Computed values

## cubic FePtP6 in Pn-3, No. 201, interstitial He atom
r²SCAN results
ΔM_tot of the cell on adding one He atom: 0.00 μB

## trigonal Li2YCuP2 in P3m1, No. 156
r²SCAN results
compression modulus: 85 GPa

## (310)-oriented orthorhombic ScNi3 surface in Cmcm, No. 63
r²SCAN results
surface energy γ: 2.12 J/m2

## triclinic Gd8V7O24 in P-1, No. 2
r2SCAN+U results
remark: the magnetic order is undecided
net spin moment: 1.15 Bohr magnetons per atom

## Ba5O4F2 in P-3m1
HSE06 results
theoretical VBM–CBM gap: 3.75 eV

## cubic La3Cu3As4 in I-43d, No. 220
r2SCAN+rVV10 results
net spin moment: 0.00 Bohr magnetons per atom

## (100)-oriented orthorhombic BeAl4As4Te surface in Imm2, No. 44
r²SCAN results
non-dissociative NH3 adsorption energy with the r2SCAN functional: -1.68 eV

## ZnBeS2 in Pca21, P on S's site
the study of a defect (r2SCAN, against HSE06's band edges, with one trapped carrier's self-interaction removed) results
defect formation energy at mid-gap under the most favorable growth conditions: 0.60 eV

## V2CN in P-3m1
a learned potential, on a structure that the potential relaxed and DFT didn't results
volume after relaxation with a machine-learning interatomic potential instead of DFT: 8.70 Å3/atom
formation energy from a machine-learning potential on its own relaxed structure without DFT relaxation: -0.691 eV atom⁻¹
energy relative to competing phases from a machine-learning potential, on a geometry optimized with the potential but not with DFT: 173 meV atom⁻¹

## Ca24IrSb7(BO3)8 in P-3m1
r2SCANh results
theoretical VBM–CBM gap: 2.00 eV

## Ni2Pt3Ag2 in I4/mmm
r²SCAN results
remark: the magnetic order is undecided
net spin moment: 0.00 Bohr magnetons per atom

## monoclinic LiNi8Ga3O16 in C2, No. 5
r²SCAN results
compression modulus: 187 GPa

## (101)-oriented orthorhombic YPd2Si surface in Pnma, No. 62
PBEsol results
WF: 3.16 eV

## tetragonal Ta3Au in P4/nmm, No. 129
revTPSS results
ΔE_f: -0.09 eV atom⁻¹

## (100)-oriented monoclinic KB3SeO7 surface in P2_1/c, No. 14
r²SCAN results
remark: perhaps lowered by a distortion
surface energy γ: 0.41 J/m2

## monoclinic Mn5O8 in C2/m, No. 12, ion: Cu, by: interstitial, directions: 1
r2SCAN (on a learned potential's structures, which DFT didn't relax again where its forces were small, with any size correction from that potential's own relaxations) results
remark: here with no correction for the supercell's size
interstitial Cu migration barrier along the lowest-energy path: 0.27 eV